DFT-r2SCAN run on orthorhombic Ga3Rh4Sc (Pmmm, orthorhombic), neutral interstitial carbon atom, 32-atom host supercell, chemical potentials taken from the elemental phases finished: formation energy = 3.49 eV
DFT-HSE06 run on tetragonal Pd2Zn5(100) slab (P4/mbm, tetragonal), 13.1 Å thick finished: calculated band gap = 0.00 eV
r²SCAN+rVV10 run on monoclinic NiS4Zr2 (Cm, monoclinic), neutral zirconium-site vacancy (7-fold site), 35-atom host supercell finished: calculated widest gap near the Fermi level = 0.284 eV, calculated gap between filled and empty levels = 0.000 eV
DFT-r2SCAN run on MnFe3Co2 (Cmmm) finished: volume = 11.7 Å³ per atom
EAM (force field) run on cubic AlCoCuTa (F-43m, cubic) (remark: without LO-TO splitting) finished: highest zone-center phonon frequency = 261 cm⁻¹
r²SCAN+D4 run on tetragonal strontium trisulfide(100) slab (P-421m, tetragonal), 16.6 Å thick finished: calculated smallest direct gap = 1.658 eV
MACE-MPA-0 (machine-learned potential) run on tetragonal Mn5Te4 (I4/m, tetragonal) finished: bulk modulus = 31 GPa
DFT-HSE06 run on rhombohedral Hf2N4TiV (R-3m, rhombohedral) finished: density of states within about 0.2 eV of the Fermi level = 0.374 states/eV per atom